DFT results

| crystal | space group | functional | result |
|---|---|---|---|
| orthorhombic CdS2SeTeZn3 | Amm2, No. 38 | HSE06 hybrid DFT | density 4.960 g/cm³; mean distance to the nearest neighbour 2.443 Å; lattice constant a 4.079 Å; lattice constant b 8.214 Å; lattice constant c 11.57 Å; mean distance from Te to its 4 nearest neighbours 2.628 Å |
| rhombohedral Be4NaSb3 | R-3m, No. 166 | r2SCAN meta-GGA | density 4.330 g/cm³; mean distance to the nearest neighbour 2.534 Å; lattice constant a 4.097 Å; lattice constant c 33.59 Å; mean distance from the Sb site to its first shell of neighbours 2.535 Å |